{"compound": "CaNiCu", "space_group": "Imma", "method": "PET-OMat-S (machine-learned potential)", "volume per atom [A^3/atom]": 16}
{"compound": "Mg3N2", "space_group": "R-3c", "method": "DFT-r2SCAN", "volume per atom [A^3/atom]": 12}
{"compound": "Mg6InSn", "space_group": "P-6m2", "method": "AM05", "volume per atom [A^3/atom]": 22}
{"compound": "CsRb2NbSe3Te", "space_group": "Cm", "system": "+2% uniaxial strain along [010]", "method": "DFT-PBEsol", "volume per atom [A^3/atom]": 38}